Calculated properties

| formula | symmetry | functional | refractive index at 589 nm (at 24° from c) | refractive index at 589 nm (at 48° from a) | refractive index at 589 nm (along b) |
|---|---|---|---|---|---|
| BaGaSbO5 | C2/c | r2SCAN shifted to the HSE06 gap | 1.86 | 1.90 | 1.91 |